DFT results

- wurtzite aluminum nitride, Zr(Al)–Ca(Al), charge +1, spin 1/2, about C1 symmetry, nucleus: N with 4 Al at 1.85 to 1.90 Å, 2.76 Å from the atom with the most spin: DFT-HSE06 isotropic ¹⁴N hyperfine coupling a 4.40 MHz, axial ¹⁴N hyperfine coupling b (A∥ = a + 2b) 3.82 MHz, quadrupole coupling eQVzz/h of ¹⁴N -0.07 MHz, net spin on the atom (in its Voronoi cell) 0.066 electrons, net s spin on the atom (in its PAW sphere) 0.003 electrons, net p spin on the atom (in its PAW sphere) 0.050 electrons
- fluorinated α-Al₂O₃ (0001) surface with an F coverage of 15.3 nm⁻², ligand transfer F* + AlCl(CH3)2 → CH3* + AlFCl(CH3), which hands CH3 to a top Al atom (originally bonded to 3 O and 3 F; already with 2 CH3 in place of as many F), 1.37 nm² surface cell: HSE06-D3(BJ)//r2SCAN+rVV10 (remark: not checked against measurements) adsorption energy before reaction (negative if bound) -0.58 eV
- diffusion of the pair of substitutional S and a vacancy on Sc sites along the Σ5 (210)[001] symmetric tilt grain boundary in L12 Al3Sc: DFT-r2SCAN (remark: not checked against measurements; a path might leave an antisite behind; a lower path may exist) migration barrier (along [1-20]) 2.27 eV
- HF₂⁻-mediated Sn–O bond scission in the SnO₂ model cluster Sn(OH)₂F-OSn(OH)₃ in water, 3 additional explicit H₂O, etchant at 1 mol L⁻¹, path starting with binding of the new group at the metal center: LC-ωPBE-D3(BJ)/SMD//B3LYP-D4 (remark: this method missed its lab check; includes the metal's uptake of water; the metal may hold too few waters; forms with a further bridge, which can be much lower, were left out) Gibbs energy of the product complex relative to the separated reactants (25 °C) -149.8 kJ/mol
- amorphous In-Ga-Zn-O (In:Ga:Zn = 5:1:3), Ga atom (bonded to 5 O; to 4 O without the defect; 3.44 Å from the defect) at an O vacancy (charge +2; the missing O was bonded to 2 In and 2 Zn; nearest metals Zn at 1.8 Å, Zn at 2.0 Å, In at 2.4 Å, In at 2.4 Å and Ga at 3.1 Å): HSE06 on r2SCAN geometries (remark: such values missed their lab check; a learned potential made the glass; includes a lasting rearrangement of the glass) quadrupole coupling C_Q of ⁷¹Ga 13.1 MHz
- wurtzite gallium nitride, point defect Rhᵢ, charge 0, spin 1/2, about C1 symmetry, nucleus: N with 3 Ga at 1.85 to 2.10 Å and 1 Rh at 1.92 Å, 1.92 Å from the atom with the most spin: DFT-HSE06 principal ¹⁴N hyperfine value (smallest in size) -2.68 MHz, principal ¹⁴N hyperfine value (middle in size) -3.02 MHz, principal ¹⁴N hyperfine value (largest in size) 35.6 MHz, core-polarization part of the isotropic ¹⁴N hyperfine coupling -13.0 MHz
- hafnium oxide (No. 29), Ti(Hf)–F(O), charge -1, spin 1, on the O site with 3 Hf at a mean 2.10 Å, about C1 symmetry, nucleus: Hf with 7 O at 2.06 to 2.23 Å, 3.32 Å from the atom with the most spin: DD-PBE0 on HSE06 geometries (remark: the electron may be partly the host's own) net spin on the atom (in its Voronoi cell) 0.011 electrons
- hydroxylated (111) surface of MgO bearing 13.1 bridging OH groups per nm², following replacement of 6.6 of these groups per nm² with bromine, removal of one surface atom as MgBr2(g), 0.92 nm² surface cell: HSE06//r2SCAN+rVV10 (remark: not checked against measurements; a rebuilt layer, which a real surface needn't reach; an upper bound) removal energy (at the easiest site found, with any ligands taken from the surface) 1.36 eV
- ZrSi2 (Cmcm), (101) surface, C49 structure, axes c < a < b, 13.0 Å slab, relaxed in the 1×1 cell, a cut that shares one atomic plane's atoms between the two sides, with Si outermost on one side and Zr and Si on the other, on the side cut with Zr and Si outermost, for the outermost Si atom: DFT-r2SCAN (remark: may depend on the slab's thickness) outward displacement from the bulk site 0.18 Å, lateral displacement from the bulk site 0.08 Å, Bader charge -0.74 e, shortest Si-Si distance 2.303 Å
- LiNbO3-type lithium tantalate, point defect Bi(Li): DD-RSH-CAM (remark: spin-orbit coupling matters here, and is left out) transition level above valence band (+4/+2) 2.61 eV, transition level below conduction band (+4/+2) 3.93 eV
- solid Re(Et)O3, molecular crystal, space group P21/c, 4 formula units per primitive cell: rev-vdW-DF2 (remark: this method missed its lab check on differences between like compounds; probably too high, as the crystal has no thermal expansion or disorder) sublimation entropy at 298 K and 1 bar 184 J/(mol K)
- 3C-SiC (F-43m) containing 1.5×10²¹ cm⁻³ of substitutional Tl_C (3.12% of the C sublattice), periodic neutral impurities, r2SCAN lattice of the undoped host, spin-orbit coupling neglected: DFT-r2SCAN (remark: not checked against measurements) shift of the valence band edge on doping (aligned at the host's cores) -0.279 eV, spectral weight kept by the valence band edge 80 %, share of the valence band edge on Tl 1.7 %, spin splitting of the valence band edge (minority minus majority) 0.023 eV
- cubic scandium oxide, point defect Nᵢ, optimal growth conditions for doping, N at -1.03 eV on a chemical-potential scale where the pure element is 0: r2SCAN with HSE06 band edges (remark: a lower state may be missing; not checked against measurements) formation energy with Fermi level at valence band top (charge +3) 0.78 eV, formation energy with Fermi level at valence band top (charge +2) 1.57 eV, formation energy with Fermi level at valence band top (charge +1) 3.44 eV, formation energy with Fermi level at valence band top (charge 0) 5.42 eV, formation energy with Fermi level at valence band top (charge -1) 8.19 eV, formation energy with Fermi level at valence band top (charge -2) 12.03 eV
- amorphous In-Ga-Zn-O (In:Ga:Zn = 5:1:6), O atom (bonded to 2 In and 1 Ga; to 3 In without the defect; 2.90 Å from the defect) at an O vacancy (charge +2; the missing O was bonded to 2 In and 2 Zn; nearest metals Zn at 2.2 Å, In at 2.2 Å, Zn at 2.6 Å, In at 2.6 Å and Ga at 3.3 Å): DFT-r2SCAN (remark: such values missed their lab check; a learned potential made the glass) quadrupole coupling C_Q of ¹⁷O 5.63 MHz, field-gradient asymmetry η 0.73
- the transition state of the gas-phase protolysis ReCl5 + CH3OH → Re(CH3O)Cl4 + HCl, triplet path: ωB97X-D3(BJ) magnitude of the imaginary frequency 830 cm-1, total Hirshfeld charge on the first reactant's atoms -0.11 e, net spin population on the first reactant's atoms 1.98
- clean TiN(100) surface after addition of 8.4 O/nm², recoil ejection of N from the surface, 0.71 nm² slab at 0 K, N launched at 10.14 eV along the outward normal from 2.26 Å below the top atom, 3 bonds to substrate Ti, single run: r2SCAN molecular dynamics force pulling the N back (at 4.65 fs) 3.73 eV/Å, force pulling the N back (at 9.81 fs) 5.40 eV/Å, force pulling the N back (at 14.86 fs) 4.03 eV/Å, force pulling the N back (at 23.07 fs) 3.16 eV/Å, force pulling the N back (at 32.5 fs) 2.35 eV/Å, force pulling the N back (at 52.29 fs) 1.07 eV/Å
- 4H-silicon carbide, Cl(C)–C(Si), hexagonal (h) C site and quasicubic (k) Si site, spin moment 1 μB (q = +2) and 0 μB (q = +1), metastable at q = +2: DD-r2SCAN (remark: such barriers missed their lab check, and real ones can be far lower) classical capture barrier from the configuration-coordinate curves (hole capture at charge +1) 0.52 eV, Marcus capture barrier (hole capture at charge +1) 1.00 eV
- diamond cubic silicon (No. 227), Mnᵢ–Au(Si), charge 0, spin 2, about Cs symmetry, nucleus: Mn with 9 Si at 2.50 to 2.77 Å and 1 Au at 2.54 Å, part of the defect and with the most spin: DD-PBE0 on HSE06 geometries (remark: transition-metal guests' couplings missed their lab check; sensitive to the k-mesh; rough, as it's sensitive to the k-mesh; the orbital term is left out, and may be large) isotropic ⁵⁵Mn hyperfine coupling a -32.6 MHz, axial ⁵⁵Mn hyperfine coupling b (A∥ = a + 2b) 4.58 MHz
- α-quartz SiO2(10-10) with 7.6 vicinal silanols per nm², etch step (*O)2SiF2 + HF(g) + HF(g) → (*O)SiF3 + *OH + HF(g) (HF breaking the Si-O back bond, with a second HF as the proton's relay; once the site has reacted with 1 HF), 1.31 nm² cell: r2SCAN+rVV10 calculated gap of the thin slab with its surface states (before the step) 6.20 eV, calculated gap of the thin slab with its surface states (after the step, with any gaseous product gone) 6.21 eV
- ordered Mg₀.₁₂₅Zn₀.₈₇₅Se (No. 216), point defect Taᵢ, alloy with an ordered atomic arrangement: DD-RSH-CAM (remark: a lower state may be missing; spin-orbit coupling matters here, and is left out; less sure for a partly filled d or f shell; a charge may not be stable; an unsure finite-size correction; this method missed its lab check) transition level above valence band (+5/+3) 0.06 eV, transition level below conduction band (+5/+3) 3.14 eV
- hafnium silicate (No. 141), Ti(Hf)–B(Si), lowest-energy configuration for each charge state: DFT-r2SCAN (remark: the pair may not be bound; not checked against measurements) transition level above valence band (-2/-3) 5.67 eV, pressure coefficient of the transition level's height above the valence band (-2/-3) 44 meV/GPa, pressure coefficient of the transition level's depth below the conduction band (-2/-3) -19 meV/GPa
- H diffusion along the coincidence interface of Ru(0001) with TiN(001), matched at 16:11 surface cells, rotated by 4.3°, TiN strained by 3.1% and -0.2%: RPBE (remark: the same calculation in r2SCAN missed its lab check; an idealized interface) segregation energy from its most stable site in bulk Ru (negative if bound) -0.13 eV
- (011̄2) InF₃, ligand transfer F* + AlCl(CH3)2 → Cl* + AlF(CH3)2, which hands Cl to a top In atom (originally bonded to 6 F; already with 1 Cl in place of as many F), 1.17 nm² surface cell: r2SCAN+rVV10 (remark: other bonds change too) length of the new Cl-In bond in the product 2.46 Å
- amorphous In-Ga-Zn-O (In:Ga:Zn = 2:1:3), O atom (bonded to 2 In and 2 Zn; 3.88 Å from the defect) at interstitial H (charge -1; as a hydroxyl; nearest metals Ga at 2.3 Å, In at 2.7 Å, Zn at 2.7 Å, In at 2.9 Å and In at 3.0 Å): DFT-r2SCAN (remark: not checked against measurements; a learned potential made the glass; the structure isn't a minimum in HSE06; it may ionize in a larger cell; metals trap two of the electrons, and in HSE06 such forms are almost never as stable as charge +1; without the cell's charged background, about 0.2 eV higher per unit of positive charge; with the core hole its sign may differ) initial-state O 1s binding-energy shift (relative to its element's mean in the defect-free film) -0.32 eV, initial-state O 1s binding-energy shift (relative to the same atom without the defect) -0.66 eV
- (110)-oriented Si with an otherwise H-saturated surface, reaction GeCl3* + H* → GeCl2* + HCl(g) (elimination from an adsorbed fragment; the group's Cl leaves with the other site's H, and its Ge atom bonds to that site) at two bonded surface atoms (Ge-GeCl3 and Ge-H), 1.25 nm² supercell: transition-state theory on RPBE//r2SCAN+rVV10 (remark: not checked against measurements; the saddle may be that of another motion) log10 of the rate constant of crossing the barrier in s⁻¹ (400 °C) 3.3, log10 of the rate constant of crossing the barrier in s⁻¹ (600 °C) 5.9, log10 of the rate constant of crossing the barrier in s⁻¹ (800 °C) 7.5, log10 of the rate constant of crossing the barrier in s⁻¹ (1000 °C) 8.7
- O vacancy with added NH near the interface of SiO2 on Si(001) (model 2), in the amorphous SiO₂, 0.2 Å away from interface 1: DFT-HSE06 (remark: one site in one model; not checked against measurements) passivation reaction energy (negative if exothermic) exchanging atoms with N2 molecules and H2 molecules (Fermi level at mid-gap of Si) -2.84 eV, passivation reaction energy (negative if exothermic) from NH3, releasing H2 (Fermi level at mid-gap of Si) -1.73 eV
- bare GaAs(110) surface, Co atom (bonded to 7 C, and to Ga of the surface) of intact adsorbed CoCp(CO)2, surface coverage 0.74 nm⁻²: r2SCAN ΔSCF on r2SCAN+rVV10 geometries (remark: not checked against measurements; less sure for a transition metal in a compound) initial-state part of the Co 2p3/2 shift (relative to Co bonded to 7 C in gaseous CoCp(CO)2) 1.71 eV
- initially clean SrO-terminated tetragonal SrTiO₃(001) slab with 14.9 HCl per square nanometre adsorbed, 1.21 nm² surface cell: r2SCAN+rVV10 (remark: a lower structure may exist; a rebuilt layer, which a real surface needn't reach) mean Bader charge before the modification (surface Ti bonded to 1 Cl of the added atoms) 2.32 e, mean Bader charge after the modification (surface Ti bonded to 1 Cl of the added atoms) 2.29 e, mean length of the intact back bonds to O before the modification (surface Ti bonded to 1 Cl of the added atoms) 1.957 Å, mean length of the intact back bonds to O after the modification (surface Ti bonded to 1 Cl of the added atoms) 1.964 Å
- zinc-blende CdTe (F-43m), Nb on Cd's site: r2SCAN+rVV10 with HSE06 band edges (remark: spin-orbit coupling matters here, and is left out; less sure for a partly filled d or f shell) transition level above valence band (+1/0) 1.56 eV, transition level below conduction band (+1/0) 0.02 eV
- CoH(PF₃)₄(ads) on CoSi₂(111) (Si-term., 4.0 CH₃/nm² preadsorbed), surface cell area 1.49 nm²: RPBE//rev-vdW-DF2 (remark: the same calculation in rev-vdW-DF2 missed its lab check on clean surfaces) adsorption energy (negative if bound) 0.70 eV, change in adsorption energy from the clean surface (positive if weaker) 0.44 eV
- F-43m GaP with [Se_P] = 1.5×10²¹ cm⁻³ (6.25% of P sites), periodic neutral impurities, r2SCAN lattice of the undoped host, spin-orbit coupling neglected: LAK on r2SCAN geometries (remark: not checked against measurements) Fermi level above the conduction band edge (undoped host with as many electrons in rigid bands) 0.308 eV, density of states at the Fermi level (undoped host with as many electrons in rigid bands) 9.9e+21 per eV per cm³
- Al on Si's site with added H near the interface of nitrided SiO2 on the polar faces of 4H-SiC, 0.5 Å deep on the 4H-SiC side of interface 1, nitrided SiO₂/Si-face 4H-SiC(0001): DFT-HSE06 (remark: one site in one model; its depth differs with its charge) net spin moment (charge state 0) 0.00 μB